Simulation summary

Compound, Space group, System, Functional, Remark, Result
ordered In0.25Al0.75P, "P-43m, #215", "Ru_i, ordered alloy", DD-RSH-CAM, a lower state may be missing; this method missed its lab check on levels, "0–0 transition energy for electron capture starting from charge state +1 1.32 eV; lattice reorganization energy λ (e⁻ capture, initial q = +1) 0.26 eV; average vibrational quantum for electron capture by a centre of charge +1 34 meV; lower bound to the Huang-Rhys S factor for electron capture at a centre in charge state +1 7.6; classical NMP barrier (e⁻ capture, initial charge state +1) 1.09 eV; emission maximum assuming radiative electron capture by a center of charge +1 1.07 eV"
ordered Mg0.75Cd0.25Te, "P-43m, #215", "Sc_Mg, ordered alloy", DD-RSH-CAM, this method missed its lab check on levels, zero-phonon line for hole capture in charge state 0 2.44 eV; reorganization energy for hole capture by the q = 0 defect 0.32 eV; mean phonon energy of the q → q + 1 hole-capture transition with q = 0 22 meV; lower bound on the HR factor for hole capture at charge 0 14.7; classical activation barrier to radiationless hole capture at a centre of charge 0 3.51 eV; emission maximum assuming radiative hole capture by a center of charge 0 2.12 eV